When Sn3Ge2SiN8 (Pm) is calculated with r2SCAN, the lattice constant a is 8.368 Å, the lattice constant b is 3.216 Å, the lattice constant c is 8.436 Å, the density is 5.397 g/cm³, the mean distance to the nearest neighbour is 1.861 Å and the β of the conventional cell is 119.6 °.
We ran PBE on ordered In0.875Ga0.125P0.5As0.5 (Pmm2, orthorhombic) and found that its lattice constant a is 8.501 Å, its lattice constant b is 8.527 Å, its lattice constant c is 6.016 Å, its density is 4.939 g/cm³, its mean distance to the nearest neighbour is 2.559 Å and its shortest distance from As to its first shell of neighbours is 2.510 Å.
When Fe3Co7 (Amm2, orthorhombic) (+2% biaxial strain in the (001) plane) is calculated with PBEsol, the lattice constant a is 4.125 Å, the lattice constant b is 2.500 Å, the lattice constant c is 20.92 Å, the density is 8.931 g/cm³, the mean distance to the nearest neighbour is 2.428 Å and the shortest distance from Fe to its first shell of neighbours is 2.433 Å.
When ordered W0.5Mo0.5PI (Pmc21, orthorhombic) (at 2 GPa) is calculated with r2SCAN+D3(BJ), the lattice constant a is 3.406 Å, the lattice constant b is 12.31 Å, the lattice constant c is 6.141 Å, the density is 7.684 g/cm³, the mean distance to the nearest neighbour is 2.518 Å and the shortest distance from W to its first shell of neighbours is 2.416 Å.
When Ba2FeNbO6 (P4/mmm) (at 7.5 GPa) is calculated with r2SCAN, the lattice constant a is 3.987 Å, the lattice constant c is 8.098 Å, the density is 6.700 g/cm³ and the mean distance to the nearest neighbour is 2.126 Å.
We ran PBEsol on SiGe5 (I-4m2, tetragonal) (at 1.5 GPa) and found that its lattice constant a is 3.970 Å, its lattice constant c is 16.75 Å, its density is 4.920 g/cm³, its mean distance to the nearest neighbour is 2.420 Å, its shortest distance from Ge to its first shell of neighbours is 2.404 Å and its longest distance from Ge to its first shell of neighbours is 2.441 Å.
We ran PBE on Fe3Co3AsP2 (Pm, monoclinic) and found that its lattice constant a is 5.823 Å, its lattice constant b is 3.447 Å, its lattice constant c is 5.844 Å, its density is 7.814 g/cm³, its mean distance to the nearest neighbour is 2.254 Å and its β of the conventional cell is 119.3 °.
We ran PBE+D3(BJ) on ordered MoS0.75Se0.5Te0.75 (P3m1, trigonal) and found that its lattice constant a is 3.301 Å, its lattice constant c is 25.58 Å, its density is 7.019 g/cm³ and its mean distance to the nearest neighbour is 2.531 Å.
We ran r2SCAN on ordered GeSe0.4Te0.6 (R-3m, rhombohedral) and found that its lattice constant a is 4.127 Å, its lattice constant c is 50.36 Å, its density is 6.061 g/cm³, its mean distance to the nearest neighbour is 2.903 Å, its shortest distance from Se to its first shell of neighbours is 2.843 Å and its longest distance from Se to its first shell of neighbours is 2.847 Å.
We ran PBEsol on FeCoNi (I4mm) and found that its lattice constant a is 2.455 Å, its lattice constant c is 10.63 Å, its density is 8.999 g/cm³ and its mean distance to the nearest neighbour is 2.450 Å.
When ordered Ga1.5Al0.5AsBi (Pm, monoclinic) (+2% biaxial strain in the (001) plane) is calculated with PBE, the lattice constant a is 7.601 Å, the lattice constant b is 4.387 Å, the lattice constant c is 7.453 Å, the density is 5.713 g/cm³, the mean distance to the nearest neighbour is 2.592 Å and the shortest distance from Al to its first shell of neighbours is 2.611 Å.
When Na2SnPbI6 (P4/mmm, tetragonal) (at 3 GPa) is calculated with PBEsol, the lattice constant a is 8.322 Å, the lattice constant c is 5.926 Å, the density is 4.585 g/cm³, the mean distance to the nearest neighbour is 3.176 Å, the shortest distance from Sn to its first shell of neighbours is 2.910 Å and the longest distance from Sn to its first shell of neighbours is 2.963 Å.
We ran PBEsol on cubic BaZrO3 (started as Pm-3m) and found that its lattice constant a is 4.191 Å, its density is 6.240 g/cm³, its mean distance to the nearest neighbour is 2.269 Å and its shortest distance from Zr to another atom is 2.095 Å. Experiment gives it a = 4.19 Å and a density of 6.26 g/cm³ (cubic, theoretical density).
When NbCrSi (P-62m, hexagonal) is calculated with PBE, the lattice constant a is 6.641 Å, the lattice constant c is 3.315 Å, the density is 6.807 g/cm³, the mean distance to the nearest neighbour is 2.482 Å, the shortest distance from Cr to its first shell of neighbours is 2.365 Å and the longest distance from Cr to its first shell of neighbours is 2.922 Å. In the lab, it shows a = 6.598, c = 3.359 Å (Fe2P type, X-ray diffraction) and a density of 6.6 g/cm³ (Fe2P type, direct density measurement).
We ran PBE on ZrTaCSi (R3m, rhombohedral) and found that its lattice constant a is 3.226 Å, its lattice constant c is 20.13 Å, its density is 8.575 g/cm³, its mean distance to the nearest neighbour is 2.356 Å, its shortest distance from C to its first shell of neighbours is 2.196 Å and its longest distance from C to its first shell of neighbours is 2.293 Å.
We ran PBE on MnPtGe (P63/mmc, hexagonal) (spins ferromagnetic) and found that its lattice constant a is 4.334 Å, its lattice constant c is 5.614 Å, its density is 11.73 g/cm³ and its mean distance to the nearest neighbour is 2.604 Å.